When cubic ScHfFeIr (F-43m) is calculated with r²SCAN, the Fe spin moment magnitude (with SOC) is 1.27 μB.
We ran HSE06 on hexagonal LiGaGe (P6_3mc) and found that its calculated smallest direct band-gap energy E_g,dir is 0.10 eV and its calculated electronic band gap E_g with SOC included is 0.00 eV.
We ran r2SCAN+rVV10 on Ru-99 Mossbauer data on monoclinic La4RuSeS2 (P2/m) and found that its Ru Mössbauer isomer shift with respect to ruthenium metal is 0.53 mm/s, its signed quadrupole coupling constant (QCC) of Ru is 1.04 mm/s, its V_zz at the Ru nucleus is 13.4 ×10²¹ V/m² and its asymmetry parameter of the electric field gradient at Ru is 0.11.
When monoclinic Mo4Rh3Pt2 (C2/m) is calculated with r²SCAN, the interband ε_2 at 3 eV is 28 and the interband ε_2 at 5 eV is 8.8.
We ran r²SCAN on hexagonal La3IrPt2Ga3 (P-62m) and found that its V_zz at the La nucleus is 10.3 ×10²¹ V/m², its asymmetry parameter of the electric field gradient at La is 0.60, its size of the La NMR quadrupolar coupling C_Q is 51.2 MHz, its highest La NQR frequency is 10.5 MHz, its V_zz at the Ga nucleus is -7.78 ×10²¹ V/m² and its asymmetry parameter of the electric field gradient at Ga is 0.61.
We ran r²SCAN on monoclinic Ni2Pt4Cu5 (P2/m) and found that its ⟨q_Bader⟩(Ni) is 0.31 e, its ⟨q_Bader⟩(Pt) is -0.51 e and its ⟨q_Bader⟩(Cu) is 0.28 e.
When tetragonal YGaGe (I4_1md) is calculated with r²SCAN, the absorption cross section per unit volume of a small sphere in water from 400 to 700 nm is 16 μm²/μm³ and the absorption cross section per unit volume of a small sphere in water from 700 to 1350 nm is 5.1 μm²/μm³.
We ran r²SCAN on tetragonal CaPd2Si2 (P4/nmm) and found that its interband ε_2 at 0.5 eV is 49, its interband ε_2 at 0.75 eV is 61, its interband ε_2 at 1 eV is 36, its interband ε_2 at 1.25 eV is 27, its interband ε_2 at 1.5 eV is 18 and its interband ε_2 at 2 eV is 11.
When orthorhombic BaRhGa2 (Pmmn) is calculated with r²SCAN, the V_zz at the Ga nucleus is 8.55 ×10²¹ V/m², the asymmetry parameter of the electric field gradient at Ga is 0.18, the size of the Ga NMR quadrupolar coupling C_Q is 35.4 MHz and the highest Ga NQR frequency is 17.8 MHz.
When orthorhombic CaPd2Al5 (Immm) is calculated with r²SCAN, the real part of the dielectric function at 633 nm is -5.3 and the imaginary relative permittivity (2nk) at 633 nm is 18.
We ran r²SCAN on BaPd4Si12 (Im-3) and found that its unscreened plasma frequency is 3.88 eV, its √⟨v_F²⟩ is 4.49 ×10⁵ m/s and its ρλ is 15.7 ×10⁻¹⁶ Ω m².
We ran r²SCAN on orthorhombic CaPdSi2 (Cmcm) and found that its mean Ca Bader volume is 13.4 Å3, its mean Pd Bader volume is 22.0 Å3 and its mean Si Bader volume is 19.4 Å3.